Calculated properties

crystal; case; method; remark; quadrupole coupling C_Q of ¹⁷O [MHz]
amorphous In-Zn oxide (In:Zn = 5:1); "O atom (bonded to 3 In; 3.54 Å from the defect) at interstitial H (charge -1; as H on metal; nearest metals In at 2.0 Å, In at 2.0 Å, In at 2.7 Å, In at 3.1 Å and In at 3.2 Å)"; HSE06 on r2SCAN geometries; "such values missed their lab check; a learned potential made the glass; usually not the lowest form at this charge; includes a lasting rearrangement of the glass"; 5.47
amorphous In-Zn mixed oxide with a molar In-to-Zn ratio of 1:3; "O atom (bonded to 1 In and 3 Zn; 3.53 Å from the defect) at an O vacancy holding two H (charge +2; as one H on metal and a hydroxyl; the missing O was bonded to 2 In and 2 Zn; nearest metals Zn at 1.8 Å, Zn at 2.3 Å, In at 2.5 Å, In at 2.6 Å and Zn at 2.8 Å)"; LAK on r2SCAN geometries; "such values missed their lab check; a learned potential made the glass"; -2.39